Simulation summary

1. ScTaGe4 (space group F222): MACE-MPA-0 (machine-learned potential) frequency of the lowest Γ-point optical mode (negative values denote imaginary frequencies) 77.27 1/cm
2. MgCdSn2O6 (space group R3): PBE+rVV10L calculated maximum bandgap in the neighbourhood of the Fermi energy 1.818 eV, calculated energy gap between occupied and unoccupied states 1.818 eV
3. ordered W0.5Mo0.5N (space group P3m1), S substituting for N (site 3 of 4), 1 out of 16: revPBE (remark: doubtful: it includes the strain energy of another functional's geometry) substitution energy 2.04 eV
4. ordered GaAs0.4Sb0.6(100) surface (space group Imm2), film thickness 8.4 Å: WC (remark: doubtful: it includes the strain energy of another functional's geometry) surface energy γ 0.60 J m⁻²